Calculated properties

cubic IrAl (Pm-3m), La diffusion by exchange with a vacancy, substitutional on the Ir site, paired with V_Ir by PBEsol on r²SCAN geometries (remark: not checked against measurements; may not be converged with the cell's size; the host rearranges differently round the pair and the lone vacancy) -> solute-vacancy binding energy (positive if they attract) 0.91 eV